Computed values

Crystal & System & Functional & Remark & Share of the named motion in the band [%] \\
\hline
adsorbate-free Mo(110) & band of the in-plane vibration of H bonded to three Mo (mixed with the up-and-down vibration of H bonded to three Mo; the higher in wavenumber of 2 such; one mode per cell) at the reacting site after the step H2O → OH* + H* (H2O dissociates at a bond to H), supercell cross-section 1.1 nm² & r2SCAN+rVV10 & the product may have lower forms & 60 \\
β-Si$_{3}$N$_{4}$(0001) functionalized with NH$_{2}$ at 6.0/nm² and NH at 6.0/nm² & band of the wag of NH2 bonded to Hf (mixed with the torsion of NH2 bonded to Hf; 3 modes per cell) at the reacting site after the step N-HfCl(NH2)2* + NH3 → N-Hf(NH2)3* + HCl (earlier: HfCl4 binds at N-H and loses Cl as HCl, then NH3 replaces the grafted group's Cl with NH2, releasing HCl (twice)), supercell cross-section 1.5 nm² & r2SCAN+rVV10 & the product may have lower forms; less sure, as it couples to atoms that were held & 41 \\
Q³ α-cristobalite SiO$_{2}$(101) surface (4.9 SiOH nm⁻²) & band of the bend of OH bonded to Si and Zr (mixed with the Si-O stretch of OH bonded to Si; one mode per cell) at the reacting site after the step Zr-O-H* + Hf(NMe2)4 → Zr-O-Hf(NMe2)3* + HNMe2 (earlier: ZrCl4 binds at O-H and loses Cl as HCl, then H2O replaces the grafted group's Cl with OH, releasing HCl (three times)), supercell cross-section 1.6 nm² & r2SCAN+rVV10 & the product may have lower forms & 45 \\
hydroxylated α-Al$_{2}$O$_{3}$(0001) slab bearing 15.3 bridging OH per square nanometer of surface & band of the bend of OH bonded to three Al (the lower in wavenumber of 2 such; one mode per cell) at the reacting site after the step O-SiMe3* + Al2Me6 → O-Al2Me5* + SiMe4 (earlier: SiMe3(NMe2) binds at O-H and loses NMe2 as HNMe2), supercell cross-section 1.4 nm² & r2SCAN+rVV10 & the product may have lower forms; less sure, as it couples to atoms that were held & 79 \\
bare p(2x2) Ge(100) slab with buckled Ge–Ge dimers & band of the rock of CH3 bonded to N (mixed with the rock of CH3 bonded to C; N-C stretch of CH2 bonded to C and N; the higher in wavenumber of 2 such; 6 modes per cell) at the reacting site after the step Hf(NEtMe)4 → Hf(NEtMe)3* + NEtMe*, supercell cross-section 1.3 nm² & r2SCAN+rVV10 & the product may have lower forms & 39 \\
HfO$_{2}$ (amorphous, surface OH: 6.7 nm⁻²) & band of the bend of OH bonded to two Hf (mixed with the symmetric Hf-O stretch of OH bonded to two Hf; the 7th highest in wavenumber of 7 such; one mode per cell) at the reacting site after the step O-HfCl3* + H2O → O-HfCl2(OH)* + HCl (earlier: HfCl4 binds at O-H and loses Cl as HCl), supercell cross-section 1.2 nm² & r2SCAN+rVV10 & one small patch, and a learned potential made the glass; the product may have lower forms & 68 \\
adsorbate-free Ru(0001) & band of the skeletal bend at W bonded to five F and three Ru (mixed with the Ru-F stretch of F bonded to Ru and W; the higher in wavenumber of 2 such; one mode per cell) at the reacting site before the step WF5* → WF4* + F* (earlier: WF6 dissociates at its bond to F), supercell cross-section 1.0 nm² & r2SCAN+rVV10 & - & 46 \\
otherwise H-covered Si(110) & band of the rock of GeH3 bonded to Si (mixed with the motion of the slab's own bonds; 4 modes per cell) at the reacting site after the step Ge2H6(g) → GeH3* + GeH3* (at two top atoms that face each other across a trough (bare Si and bare Si)), 1.3 nm² cell & r2SCAN+rVV10 & the product may have lower forms; less sure, as it couples to atoms that were held & 80 \\
adsorbate-free Ir(111) & band of the bend of CH bonded to two C and Pt (mixed with the C-C stretch of CH bonded to two C and Pt; the 2nd highest in wavenumber of 4 such; one mode per cell) at the reacting site after the step Pt(MeCp)Me3 → C9H15Pt* + H* (Pt(MeCp)Me3 dissociates at a C-H bond of the ring's methyl), supercell cross-section 1.0 nm² & r2SCAN+rVV10 & the product may have lower forms & 70 \\